Computed values

With PBEsol, we obtain for MnNi<sub>14</sub>Sn (space group P4/mmm) an a of 5.007 angstrom and a c of 7.029 angstrom.
Calculations on NiSnSb (space group Pmn2<sub>1</sub>) with r2SCAN+SOC yield a DOS near E<sub>F</sub> (about ±0.4 eV) of 0.344 states/eV per atom.
Calculations on In<sub>4</sub>HgTe<sub>3</sub> (space group P2/c) with PBEsol yield a DOS near E<sub>F</sub> (about ±0.4 eV) of 0.378 states/eV per atom.
With HSE06, we obtain for a (100)-cut slab of Au<sub>5</sub>Cu (approximately 10 Å thick) a calculated E<sub>gap</sub> of 0.00 eV.
Calculations on a neutral Br vacancy (VBr) in La<sub>5</sub>Sb<sub>3</sub>Br (space group P6<sub>3</sub>/mcm) (simulation box of 36 atoms) with r2SCAN yield an avg. 1NN radial relaxation around the defect (+ outward, − inward) of -0.103 angstrom and a max. displacement of host atoms of 0.115 angstrom.
With r2SCAN, we obtain for Zr<sub>2</sub>PtSi<sub>2</sub> (space group P4/mbm) a formation energy of -1.08 eV/atom.
Calculations on a Ga atom occupying a Ta lattice site (GaTa) in alpha-ditantalum carbide (space group P-3m1) (1 out of 18) with PBEsol yield a substitution energy E<sub>sub</sub> of 2.72 eV.
With HSE06, we obtain for a (101) slab of Hf<sub>4</sub>InSn (space group P4/mcc) (6.5 Å thick film) a DOS near E<sub>F</sub> (about ±0.2 eV) of 0.651 states/eV per atom.
With r2SCAN+SOC, we obtain for a neutral N interstitial in LaNi6Ge4 (space group P-6m2) (33-atom cell, from the pure elements) (remark: doubtful: it includes the strain energy of another functional's geometry) a defect formation energy of 1.46 eV.
Calculations on an Al atom occupying a Ga lattice site (AlGa) in Ca<sub>3</sub>Pt<sub>4</sub>Ga<sub>4</sub> (space group I-42m) (1 out of 12) with HSE06 yield a substitution energy E<sub>sub</sub> of -0.30 eV.
With HSE06, we obtain for a Ce atom occupying a Nb lattice site (CeNb) in niobium(II) oxide (space group Pm-3m) (1 out of 12) a substitution energy E<sub>sub</sub> of 0.12 eV.
Calculations on HfW<sub>3</sub>Pd<sub>4</sub>Si<sub>4</sub> (space group Pm) with optB86b-vdW (remark: doubtful: it includes the strain energy of another functional's geometry) yield a formation energy of -0.38 eV/atom.